With LAK on r²SCAN geometries, we obtain for an In atom (bonded to 6 O; to 5 O without the defect; 3.41 Å from the defect) at an O vacancy with one H 2.6 Å away (charge -1; as H on metal; the missing O was bonded to 2 In and 2 Zn; the metals nearest to the vacant site are In at 1.6 Å, In at 2.0 Å, Zn at 2.2 Å, Zn at 2.3 Å and Ga at 3.4 Å) in amorphous InGaZnO<sub>4</sub> with a low mass density of 5.24 g cm⁻³ (remark: such values missed their lab check, which had only other elements; a learned potential made the glass; metals trap two of the electrons, and in HSE06 such forms are almost never as stable as charge +1; the sign means little, as η is near 1) a ¹¹⁵In NMR quadrupolar coupling parameter C_Q of -245 MHz.